At the r²SCAN+rVV10 level, a triclinic Cs4HgCdSn2(0 0 1) slab (space group P-1) shows an ionization energy of 1.50 eV. At the r²SCAN level, the (0001) surface of Sc2Ge2SeS4 (space group P-3m1) shows an ionization energy of 6.06 eV.